DFT results

compound & symmetry & theory & result \\
\hline
C$_{4}$Hf$_{2}$SnTi & P3m1 & optB88-vdW & calculated minimum direct band gap 1.064 eV \\
Ga2Al3Bi5 & I-4m2 & PET-OMat-S+D3(BJ) (machine-learned potential) & mean atomic volume 32.3 Å3/atom \\
Si$_{5}$Sn & Imm2 & DFT-PBEsol & incompressibility 82 GPa \\
B$_{4}$FeMn$_{2}$Re & Pm & BEEF-vdW & magnetic moment per atom 0.74 Bohr magnetons per atom \\